LAK gives SnPb4S3Se2 (space group I4/mmm) (remark: doubtful: it includes the strain energy of another functional's geometry) a ΔEf of -0.65 eV atom⁻¹.